DFT results

Q: What does r²SCAN give for a neutral gallium-site vacancy (V_Ga) in In5GaP5As (space group #156) (48-atom simulation cell)?
A: The avg. 1NN radial relaxation around the defect (+ outward, − inward) is 0.045 Å and the max. displacement of host atoms is 0.319 Å.

Q: What does rVV10 give for a neutral selenium antisite on the antimony site (Se_Sb) (site 2 of 3) in ScSb3Se6 (space group #1) (30-atom simulation cell)?
A: The avg. 1NN radial relaxation around the defect (+ outward, − inward) is -0.015 Å and the max. displacement of host atoms is 0.257 Å.

Task: estimate the r²SCAN result for a neutral Ir vacancy in Y2IrNi3 (space group R-3m) (24-atom cell).
Answer: avg. 1NN radial relaxation around the defect (+ outward, − inward) 0.025 Å and max. displacement of host atoms 0.064 Å

Task: estimate the PBEsol result for a neutral nickel antisite on the manganese site (Ni_Mn) in Mn2Ni5Si (space group #55) (32-atom simulation cell).
Answer: avg. 1NN radial relaxation around the defect (+ outward, − inward) -0.015 Å and max. displacement of host atoms 0.089 Å

Task: estimate the r²SCAN result for a neutral carbon-site vacancy (V_C) in Zr3C2 (space group #166) (35-atom simulation cell).
Answer: avg. 1NN radial relaxation around the defect (+ outward, − inward) 0.076 Å and max. displacement of host atoms 0.085 Å

Q: What does r²SCAN give for a neutral aluminum-site vacancy (V_Al) (site 3 of 6) in Al2AsSb (space group #6) (24-atom simulation cell)?
A: The avg. 1NN radial relaxation around the defect (+ outward, − inward) is -0.171 Å and the max. displacement of host atoms is 0.218 Å.

Q: What does r²SCAN give for a neutral zirconium-site vacancy (V_Zr) in Zr2SnSiTe2 (space group #115) (24-atom simulation cell)?
A: The avg. 1NN radial relaxation around the defect (+ outward, − inward) is -0.013 Å and the max. displacement of host atoms is 0.155 Å.

Q: What does PBEsol give for a neutral Au-on-La antisite (next to 2 Au and 4 Pt) in La4Pt3Au (space group Pm-3m) (32-atom cell)?
A: The avg. 1NN radial relaxation around the defect (+ outward, − inward) is -0.206 Å and the max. displacement of host atoms is 0.599 Å.

Task: estimate the HSE06 result for a neutral fluorine-site vacancy (V_F) in Sr2FeO3F (space group #107) (28-atom simulation cell).
Answer: avg. 1NN radial relaxation around the defect (+ outward, − inward) -0.009 Å and max. displacement of host atoms 0.362 Å

Task: estimate the PBEsol result for a neutral gold-site vacancy (V_Au) (8-fold site) in Au8Ga2Sb (space group #2) (33-atom simulation cell).
Answer: avg. 1NN radial relaxation around the defect (+ outward, − inward) -0.319 Å and max. displacement of host atoms 2.436 Å

Q: What does r²SCAN+rVV10 give for a neutral fluorine-site vacancy (V_F) in PbB2O3F2 (space group #157) (24-atom simulation cell)?
A: The avg. 1NN radial relaxation around the defect (+ outward, − inward) is 0.266 Å and the max. displacement of host atoms is 0.266 Å.

Task: estimate the r²SCAN result for a neutral phosphorus antisite on the gallium site (P_Ga) (site 2 of 3) in In3Ga3P5As (space group #156) (36-atom simulation cell).
Answer: avg. 1NN radial relaxation around the defect (+ outward, − inward) 0.028 Å and max. displacement of host atoms 0.168 Å

Task: estimate the PBEsol result for a neutral cerium-site vacancy (V_Ce) in MgCe2Si2 (space group #127) (30-atom simulation cell).
Answer: avg. 1NN radial relaxation around the defect (+ outward, − inward) -0.020 Å and max. displacement of host atoms 0.089 Å

Task: estimate the r²SCAN+D3(BJ) result for a neutral zinc-site vacancy (V_Zn) in ZnTe (space group #166) (28-atom simulation cell) (remark: doubtful: a label or description may not fit the structure that was computed).
Answer: avg. 1NN radial relaxation around the defect (+ outward, − inward) -0.128 Å

Q: What does r²SCAN give for a neutral Sr-on-K antisite in K2SrZn2S4 (space group C2/m) (27-atom cell)?
A: The avg. 1NN radial relaxation around the defect (+ outward, − inward) is 0.002 Å and the max. displacement of host atoms is 0.388 Å.

Task: estimate the r²SCAN result for a neutral scandium antisite on the zinc site (Sc_Zn) in Sc2NiZn3 (space group #166) (24-atom simulation cell).
Answer: avg. 1NN radial relaxation around the defect (+ outward, − inward) 0.050 Å and max. displacement of host atoms 0.108 Å

Q: What does r²SCAN give for a neutral cesium-site vacancy (V_Cs) (next to 2 Br, 3 Cl and 1 H) in Cs4HCl2Br (space group #10) (32-atom simulation cell)?
A: The avg. 1NN radial relaxation around the defect (+ outward, − inward) is 0.192 Å and the max. displacement of host atoms is 0.338 Å.

Q: What does HSE06 give for a neutral O vacancy (2-fold site) in SrBi2Al2O7 (space group R32) (48-atom cell)?
A: The avg. 1NN radial relaxation around the defect (+ outward, − inward) is -0.236 Å and the max. displacement of host atoms is 0.236 Å.

Task: estimate the r²SCAN result for a neutral silicon-site vacancy (V_Si) (site 3 of 8) in Si8Ge5Sn3 (space group #1) (32-atom simulation cell).
Answer: avg. 1NN radial relaxation around the defect (+ outward, − inward) -0.615 Å and max. displacement of host atoms 2.402 Å

Q: What does r²SCAN give for a neutral gold antisite on the arsenic site (Au_As) in Sr2Au2PAs (space group #187) (24-atom simulation cell)?
A: The avg. 1NN radial relaxation around the defect (+ outward, − inward) is 0.134 Å and the max. displacement of host atoms is 0.134 Å.

Q: What does PBEsol give for a neutral Te vacancy (site 5 of 5) in Sn2Ge4SeTe5 (space group P1) (24-atom cell)?
A: The avg. 1NN radial relaxation around the defect (+ outward, − inward) is -0.469 Å and the max. displacement of host atoms is 2.256 Å.

Q: What does r²SCAN give for a neutral phosphorus-site vacancy (V_P) (site 1 of 2) in Sr8AuP5 (space group #82) (28-atom simulation cell)?
A: The avg. 1NN radial relaxation around the defect (+ outward, − inward) is 0.104 Å and the max. displacement of host atoms is 0.153 Å.

Q: What does r²SCAN give for a neutral In-on-Mg antisite in MgIn2Se4 (space group Fd-3m) (28-atom cell)?
A: The avg. 1NN radial relaxation around the defect (+ outward, − inward) is 0.032 Å and the max. displacement of host atoms is 0.066 Å.

Q: What does r²SCAN give for a neutral nitrogen antisite on the phosphorus site (N_P) in In2Al2N3P (space group #6) (32-atom simulation cell)?
A: The avg. 1NN radial relaxation around the defect (+ outward, − inward) is -0.287 Å and the max. displacement of host atoms is 0.332 Å.